Within r2SCAN, YIrH6 in R-3m, #166 is found to have a shear elastic modulus of 49 GPa and a modulus of elasticity of 123 GPa.

Within r2SCAN, La2LuYTi4O10S4 (100) in Amm2, #38 is found to have a specific surface energy of 1.02 J/m².

HfTaNi in P4/mbm, #127 was studied in r2SCAN, where its incompressibility equals 181 GPa.

TlCuThTe3 in Pnma, #62 (temperature: 300) was studied in Boltzmann equation in PET-MAD, on a structure that the potential relaxed and DFT didn't, where its mean relative phonon linewidth at 300 K (BTE, machine-learning potential) equals 21.53 %.